First-principles data

| crystal | space group | method | E_f [eV atom⁻¹] |
|---|---|---|---|
| monoclinic KCr3S5 | C2/m | PBE | -0.85 |
| SrLaCrO4 | I4mm | PBE | -2.78 |
| orthorhombic Cs2PtSb2 | Cmcm | HSEsol | -0.59 |
| triclinic BeSbF5 | P1 | r2SCAN+rVV10 | -2.92 |